DFT results

Crystal  Space group  Theory  Photon-energy span of the hyperbolic band [eV]  Chroma √(a*² + b*²)  CIE L*  CIELAB red–green component  Colour coordinate b*  Lowest plasma energy ħω_p over all polarisations [eV]
Ca2Mg3Zn  P63/mmc  r²SCAN  0.00  3  90  0.00  3  3.84